First-principles data

IrB<sub>2</sub> (iridium diboride) in Pmmn, No. 59 by HSE → density of states within about 0.4 eV of the Fermi level 0.222 states/eV per atom
Ti5Pd3 in P4/mmm, neutral Pd-on-Ti antisite (site 2 of 3), 32-atom cell by r²SCAN → density of states within about 0.4 eV of the Fermi level 0.994 states/eV per atom
Ti-Ir-Rh-In compound TiIrRhIn in I-4m2, No. 119 by r²SCAN → density of states within about 0.4 eV of the Fermi level 0.314 states/eV per atom
Zr2S3 in P-31c, neutral Zr vacancy (site 3 of 3), 40-atom cell by GGA-PBEsol → density of states within about 0.4 eV of the Fermi level 0.393 states/eV per atom
Mg-La-Ag compound Mg<sub>2</sub>LaAg in F-43m, No. 216 by r²SCAN → density of states within about 0.4 eV of the Fermi level 0.574 states/eV per atom
titanium tin platinum selenide TiSn<sub>2</sub>PtSe<sub>8</sub> in P1, No. 1, neutral Se vacancy (site 3 of 8), 24-atom supercell by vdW-DF2 → density of states within about 0.4 eV of the Fermi level 0.319 states/eV per atom
Ag3Cu2 in R-3m by r²SCAN → density of states within about 0.4 eV of the Fermi level 0.273 states/eV per atom
MnB (manganese monoboride) in Cmcm, No. 63 by AM05 → density of states within about 0.4 eV of the Fermi level 0.684 states/eV per atom, spin polarisation near the Fermi level 27.70 %, largest spin moment on one atom 1.670 μB
chromium tin oxide CrSnO<sub>2</sub> in P6<sub>3</sub>/mmc, No. 194, Al at the Cr position, 1 out of 8 by HSE → density of states within about 0.4 eV of the Fermi level 0.108 states/eV per atom, spin polarisation near the Fermi level 2.63 %, net spin moment of the cell 20.63 μB, largest spin moment on one atom 2.662 μB
Ta<sub>3</sub>MoS<sub>7</sub>Se in R3m, No. 160, neutral N in an interstitial position, 36-atom supercell by HSE06+D3(BJ) → density of states within about 0.4 eV of the Fermi level 0.288 states/eV per atom
Pt-Al compound Pt<sub>5</sub>Al in P-62m, No. 189, neutral Pt vacancy (next to 2 Al and 10 Pt), 36-atom supercell by r²SCAN → density of states within about 0.4 eV of the Fermi level 0.895 states/eV per atom
LaY2In in I-4m2, neutral In vacancy, 36-atom cell by GGA-PBEsol → density of states within about 0.4 eV of the Fermi level 1.226 states/eV per atom
Rh-Ni-Au-In compound RhNiAuIn in F-43m, No. 216, neutral Ni vacancy, 32-atom supercell by r²SCAN → density of states within about 0.4 eV of the Fermi level 0.591 states/eV per atom
Ti7RhAl4C4 in C2/m, close pair by GGA-PBEsol → density of states within about 0.4 eV of the Fermi level 0.419 states/eV per atom, interaction energy of the pair (negative for attraction) -0.650 eV
PtPd3Sb in C2/m, Au substituting for Pd (next to 6 Pd, 1 Pt and 5 Sb), 1 in 18 by GGA-PBEsol → density of states within about 0.4 eV of the Fermi level 0.652 states/eV per atom
La-Pt-Au compound La<sub>4</sub>Pt<sub>3</sub>Au in Pmm2, No. 25, neutral antisite Au on the Pt sublattice (site 3 of 3), 32-atom supercell by GGA-PBEsol → density of states within about 0.4 eV of the Fermi level 0.756 states/eV per atom